Computed values

Formula  Case  Method  Remark  Result
a-In–Ga–Zn–O with cation ratio In:Ga:Zn = 2:3:1  O atom (bonded to 2 In, 1 Ga and 1 Zn; 2.49 Å from the defect) at interstitial H (charge -1; as H on metal; nearest metals Ga at 1.9 Å, Ga at 2.0 Å, In at 2.0 Å, Zn at 2.6 Å and In at 3.3 Å)  r2SCAN  such values missed their lab check; a learned potential made the glass; usually not the lowest form at this charge; the sign means little, as η is near 1  C_Q (e²qQ/h) of ¹⁷O -2.23 MHz; asymmetry parameter η of the electric field gradient tensor 0.99
amorphous indium gallium oxide with an atomic In:Ga ratio of 1:2  O atom (bonded to 1 In and 2 Ga; 2.81 Å from the defect) at interstitial H (charge -1; as a hydroxyl; nearest metals In at 2.5 Å, In at 2.5 Å, Ga at 2.5 Å, Ga at 2.6 Å and In at 2.6 Å)  LAK on r2SCAN geometries  such values missed their lab check; a learned potential made the glass; metals trap two of the electrons, and in HSE06 such forms are almost never as stable as charge +1  C_Q (e²qQ/h) of ¹⁷O 4.34 MHz
amorphous In-Ga-Zn oxide (In:Ga:Zn = 1:4:1)  O atom (bonded to 2 Ga and 1 Zn; 3.00 Å from the defect) at interstitial H (charge +1; as a hydroxyl; nearest metals Ga at 2.4 Å, Ga at 2.4 Å, Ga at 2.7 Å, In at 3.1 Å and Ga at 3.1 Å)  HSE06 on r2SCAN geometries  such values missed their lab check; a learned potential made the glass  C_Q (e²qQ/h) of ¹⁷O 5.85 MHz
amorphous Ga-Zn oxide (Ga:Zn = 1:2)  O atom (bonded to 4 Zn; to 5 Zn without the defect; 2.86 Å from the defect) at an O vacancy holding one H (charge +1; as H on metal; the missing O was bonded to 1 Ga and 3 Zn; nearest metals Ga at 1.9 Å, Zn at 2.0 Å, Zn at 2.5 Å, Zn at 2.6 Å and Zn at 3.5 Å)  r2SCAN  such values missed their lab check; a learned potential made the glass  C_Q (e²qQ/h) of ¹⁷O 2.46 MHz; asymmetry parameter η of the electric field gradient tensor 0.69